Computed values

compound & case & theory & remark & result \\
\hline
amorphous Al2O3 with 7.2 OH per nm² & reaction O-H* + Mo(cht)(CO)3 → O-Mo(CO)3(cht·H)* (Mo(cht)(CO)3 = tricarbonyl(cycloheptatriene)molybdenum), 1.11 nm² cell & HSE06-D3(BJ)//r2SCAN+rVV10 & not checked against measurements; includes a surface proton's move; one patch of a glass that a learned potential made; the slab has a lower form & reaction energy before product desorption, relative to the separated reactants, with the surface annealed -0.44 eV \\
the reaction CH3CNHCH2* → CH3CNHCH* + H* on Rh(111) & - & rev-vdW-DF2 & not checked against measurements & reaction energy at infinite separation of the adsorbed species -0.22 eV \\
the reaction Al(CH3CH(CH2)CH3)3Br* → Al(CH3CH(CH2)CH3)2Br* + CH3CH(CH2)CH3* on Al-terminated γ-TiAl(110) & - & optB88-vdW//rev-vdW-DF2 & this method puts whole depositions too far uphill & reaction energy at infinite separation of the adsorbed species -0.17 eV \\
the reaction CH2CO* → CH2C* + O* on Co(0001) & - & RPBE//rev-vdW-DF2 & not checked against measurements & reaction energy at infinite separation of the adsorbed species -0.64 eV \\
clean W(110) & reaction Hthd → thd* + H* (by O-H scission; Hthd = 2,2,6,6-tetramethyl-3,5-heptanedione (enol)), 1.48 nm² cell & r2SCAN+rVV10 & not checked against measurements & reaction energy before product desorption, relative to the separated reactants, with the surface annealed -4.64 eV \\
Mo(OH)* → MoO* + H* on the Mo/Si-terminated (110) surface of tetragonal MoSi$_{2}$ & - & RPBE//rev-vdW-DF2 & this method puts whole depositions too far uphill & reaction energy at infinite separation of the adsorbed species 0.33 eV \\
Si$_{28}$B$_{24}$N$_{54}$C$_{8}$H$_{10}$ model of amorphous SiBCN with 8 at.% hydrogen & reaction Si-C + H2O → Si-OH + H-C of one molecule with one Si-C bond, at one 1.97 Å bond picked for a low product, with the attacked Si bonded to 3 N and 1 C, and the leaving C to 4 Si at angles of 94°, 115° and 116° to the bond & PBE0-D3(BJ) on r2SCAN+rVV10 geometries & the same calculation in r2SCAN+rVV10 missed its lab check on reaction energies; the glass is a bond-switching model; other bonds change too; this glass's gap and easiest reactions may be those of defects; the molecule splits at another bond first & energy of reaction from the separated gas molecule and glass, negative when energetically favored -1.45 eV \\
Nb(110) with 3.3 F/nm² on the terrace & etch step *NbO + *F → NbOF(g) (the Nb is an adatom, and takes F from the terrace), 1.23 nm² cell & r2SCAN+rVV10 & not checked against measurements; the open-shell product is less sure & reaction energy to the separated products 5.27 eV; energy change on desorption of the gaseous product 5.01 eV; desorption energy of the gaseous product from its lowest adsorbed form found 5.47 eV \\
amorphous SiO$_{2}$ with 4.1 OH/nm² & reaction [CHO2]* + Ru(EtCp)2 → EtCp* + [CHO2]Ru(EtCp) (Ru(EtCp)2 = bis(ethylcyclopentadienyl)ruthenium) at a full inhibitor layer of HCOOH (bound by HCOOH + OH* → CHO2* + H2O; 4.1 per nm²), less one molecule per cell,, 1.45 nm² cell & r2SCAN+rVV10 & not checked against measurements; one patch of a glass that a learned potential made; the slab has a lower form & energy of the adsorbed products relative to the separated reactants 1.38 eV \\
bare Mo(110) & reaction Mo(MeCp)(CO)2(NO) → O* + C8H7MoNO2* (Mo(MeCp)(CO)2(NO) = dicarbonyl(methylcyclopentadienyl)(nitrosyl)molybdenum) at a full inhibitor layer of (dimethylamino)trimethylsilane (bound by SiMe3(NMe2) → SiC5H14N* + ½ H2; 2.0 per nm²), 1.54 nm² cell & rev-vdW-DF2//r2SCAN+rVV10 & not checked against measurements; the inhibitors move aside, over an unknown barrier & energy of the adsorbed products relative to the separated reactants -6.36 eV \\
the reaction AlH(N(CH3)2)2* → AlH(N(CH3)2)* + N(CH3)2* on Al/Ni-terminated NiAl(110) & - & r2SCAN+rVV10//rev-vdW-DF2 & this method puts whole depositions too far uphill & reaction energy at infinite separation of the adsorbed species 0.90 eV \\
Cu2O(100) with 5.6 bridging OH per nm² (a model of copper's native oxide), carrying the product of O-H* + RuO4 → O-RuO3(OH)* & reaction RuO3(OH)* + H2 → RuHO3* + H2O, 1.43 nm² cell & HSE06-D3(BJ)//r2SCAN+rVV10 & not checked against measurements; the precursor's own reaction is doubtful & energy of the separated products relative to the separated reactants 0.00 eV \\
amorphous TiO$_{2}$ with 4.1 OH/nm² & reaction O-H* + Hf(NMe2)4 → O-Hf(NMe2)3* + HNMe2 (Hf(NMe2)4 = tetrakis(dimethylamido)hafnium) at a full inhibitor layer of acetic acid (bound by AcOH + OH* → C2H3O2* + H2O; 4.1 per nm²), less one molecule per cell,, 1.46 nm² cell & rev-vdW-DF2//r2SCAN+rVV10 & not checked against measurements; one patch of a glass that a learned potential made & energy of the adsorbed products relative to the separated reactants -2.22 eV; energy of the separated products relative to the separated reactants -1.62 eV \\
clean Ir(111) & reaction MoO2Cl* → MoO2* + Cl* (further dissociation; following MoO2Cl2 → MoO2Cl* + Cl*; the grafted Mo is bonded to three Ir of the surface), 1.02 nm² cell & rev-vdW-DF2//r2SCAN+rVV10 & not checked against measurements & energy of reaction 0.46 eV; ΔE$_{r}$ to the product at the lowest-energy site found 0.40 eV \\
reaction of adsorbed cyclo[C(C(CH$_{2}$)$_{2}$)CH(O)CHC(CH$_{2}$)CHCH] with adsorbed O to adsorbed cyclo[C(C(CH$_{2}$)$_{2}$)CH(O)CHC(CH)CHCH] and OH on Ru(0001) & - & RPBE//rev-vdW-DF2 & not checked against measurements & reaction energy at infinite separation of the adsorbed species 1.21 eV \\
FSG (SiOF) with 7 at.% F (modeled as Si$_{36}$F$_{8}$O$_{68}$) & reaction Si-F + NH3 → Si-NH2 + HF of one molecule with one Si-F bond, at one 1.58 Å bond picked for a low transition state, with the attacked Si bonded to F at 1.58, O at 1.60, O at 1.61 and O at 1.62 Å, and the leaving F to Si at 1.58 Å, the 1st of 2 such & r2SCAN on r2SCAN+rVV10 geometries & the same calculation in r2SCAN+rVV10 missed its lab check on reaction energies; the glass is a bond-switching model & energy of reaction (referenced to the free gas and pristine glass, with the byproduct desorbed to the gas phase, negative when favorable) 0.79 eV \\
bare Cu(111) & reaction Ru(EtCp)2 → C14H17Ru* + H* (by C-H scission; Ru(EtCp)2 = bis(ethylcyclopentadienyl)ruthenium) at a full inhibitor layer of iodoethane (bound by EtI → C2H5* + I*; 2.7 per nm²), less one molecule per cell,, 1.48 nm² cell & optB88-vdW//r2SCAN+rVV10 & not checked against measurements & energy of the adsorbed products relative to the separated reactants -0.73 eV \\
amorphous SiO2 with one OH group to six Si (modelled as Si36O75H6) & reaction Si-OH + H2 → Si-H + H2O of one molecule with one Si-OH bond, at one 1.62 Å bond picked as typical, with the attacked Si bonded to 4 O, and the leaving O to 1 H and 1 Si at an angle of 116° to the bond & PBE0-D3(BJ) on r2SCAN+rVV10 geometries & the same calculation in r2SCAN+rVV10 missed its lab check on reaction energies; the glass is a bond-switching model & energy of reaction (referenced to the free gas and pristine glass, with the byproduct desorbed to the gas phase, negative when favorable) 1.04 eV \\
the reaction TiI3* → TiI2* + I* on N/Ti-terminated TiN(100) & - & RPBE//rev-vdW-DF2 & this method puts whole depositions too far uphill & reaction energy at infinite separation of the adsorbed species 0.29 eV \\
reaction Al(Me-amd)* → Al* + Me-amd* on Al-terminated RuAl(100) & Me-amd: N,N'-dimethylacetamidinate & RPBE//rev-vdW-DF2 & this method puts whole depositions too far uphill & reaction energy at infinite separation of the adsorbed species -0.63 eV \\
Al(N(CH$_{3}$)$_{2}$)Br* → AlBr* + N(CH$_{3}$)$_{2}$* on the Al-terminated Al$_{3}$Ta(110) surface & - & rev-vdW-DF2 & this method puts whole depositions too far uphill; the surface itself rearranges & reaction energy at infinite separation of the adsorbed species 0.64 eV \\
Al(CH$_{3}$)BrCl(ads) → AlBrCl(ads) + CH$_{3}$(ads) on Al$_{3}$Ti(110) with Al termination & - & optB88-vdW//rev-vdW-DF2 & this method puts whole depositions too far uphill & reaction energy at infinite separation of the adsorbed species 0.35 eV \\
surface reaction Al(N(CH$_{3}$)$_{2}$)(acac)(ads) → Al(acac)(ads) + N(CH$_{3}$)$_{2}$(ads) on the Al/Ir termination of IrAl(110) & acac: acetylacetonate & optB88-vdW//rev-vdW-DF2 & this method puts whole depositions too far uphill & reaction energy at infinite separation of the adsorbed species 0.66 eV \\
decomposition of chemisorbed or physisorbed AlCl3I to surface-bound AlCl3 and I on Al/Sc-terminated Al3Sc(111) & - & rev-vdW-DF2 & this method puts whole depositions too far uphill & reaction energy at infinite separation of the adsorbed species -0.68 eV \\
amorphous MoO$_{3}$ with 4.1 OH/nm² (model of the native oxide on Mo) & reaction aniline → C6H7N(H)* (in which the surface's O-H bond parts, with what it took from the surface in brackets), 1.46 nm² cell & rev-vdW-DF2//r2SCAN+rVV10 & not checked against measurements; one patch of a glass that a learned potential made & energy of the adsorbed products relative to the separated reactants -1.12 eV \\
hydroxylated m-ZrO$_{2}$($\bar{1}$11) with 4.5 bridging OH/nm² & reaction Ru(tmm)(CO)3 → Ru(tmm)(CO)2* + CO (Ru(tmm)(CO)3 = tricarbonyl(trimethylenemethane)ruthenium) at a full inhibitor layer of acetic acid (bound by AcOH + OH* → C2H3O2* + H2O; 4.5 per nm²), less one molecule per cell,, 1.33 nm² cell & optB88-vdW//r2SCAN+rVV10 & not checked against measurements & energy of the adsorbed products relative to the separated reactants 0.75 eV; energy of the separated products relative to the separated reactants 1.09 eV \\
clean (001) surface of silicon with 2×1 periodicity & reaction SiCl2(g) → SiCl2* (addition to dangling bonds; the Si atom bridges the two sites) at the two atoms of one dimer (bare Si and bare Si), 2.36 nm² cell & r2SCAN+rVV10 & not checked against measurements & reaction energy with the separated reactants as the zero of energy, to the product -2.67 eV \\
decomposition of surface-bound SiF$_{3}$ to SiF$_{2}$* and F* on Ru/Si-terminated CsCl-type RuSi (110) & - & RPBE//rev-vdW-DF2 & not checked against measurements & reaction energy at infinite separation of the adsorbed species 0.62 eV \\
4H-SiC(0001), with one OH on each top Si atom & reaction Mo(CO)6 → Mo(CO)5* + CO, 0.98 nm² cell & r2SCAN+rVV10 & not checked against measurements; on the hexagonally stacked one of this polytype's two terraces & energy of the adsorbed products relative to the separated reactants 0.51 eV; energy of the separated products relative to the separated reactants 0.68 eV; gaseous product desorption energy 0.17 eV \\
SiHF$_{3}$(ads) → SiF$_{3}$(ads) + H(ads) on NiSi(010) (Ni/Si termination, b < a < c) & - & r2SCAN+rVV10//rev-vdW-DF2 & not checked against measurements & reaction energy at infinite separation of the adsorbed species -0.80 eV \\
amorphous HfO2 with 6.7 OH per nm² & reaction GeH4 → GeH3* + H*, 1.19 nm² cell & optB88-vdW//r2SCAN+rVV10 & not checked against measurements; one patch of a glass that a learned potential made; the product is barely a minimum & energy of the adsorbed products relative to the separated reactants 1.01 eV \\
SiClF_ads → SiF_ads + Cl_ads on silicon-terminated Mo$_{3}$Si(110) & - & optB88-vdW//rev-vdW-DF2 & not checked against measurements & reaction energy at infinite separation of the adsorbed species 0.14 eV \\